Within LDA, the ordered Ga₀.₅Al₀.₅As₀.₅Sb₀.₅(010) surface (Cm) (10.6 Å thick film) (remark: doubtful: it includes the strain energy of another functional's geometry) is found to have an E_surf of 0.57 J/m2.

The (100) surface of calcium magnesium antimonide (CaMgSb₂) (Pmmn) (4.4 Å thick film) was studied in r2SCAN, where its E_surf equals 0.50 J/m2.

Within HSE06, the (110) surface of V-Mo-Cr compound V₂MoCr (Fm3̄m) (6.3 Å thick film) (remark: doubtful: it includes the strain energy of another functional's geometry) is found to have an E_surf of 3.21 J/m2.

Within PET-OMAD-S (machine-learned potential), the (11-20) surface of InAu2Sb (R-3m) (8.3 Å film) is found to have an E_surf of 0.49 J/m2.